{"compound": "CH3NCH* on the Ni-terminated δ-Ni2Si(100) surface (axes b < a < c)", "method": "optB88-vdW//rev-vdW-DF2", "remark": "the same calculation in rev-vdW-DF2 missed its lab check", "ΔE_form with CH4, NH3 and H2 gases as the energy reference [eV]": 1.83}